Calculated properties

* gaseous CrO2(OiPr)2⁻, doublet, anion of: diisopropoxodioxochromium: ωB97X-D3(BJ) lowest Hirshfeld spin population on one isopropoxo ligand 0.04, highest Hirshfeld spin population on one isopropoxo ligand 0.05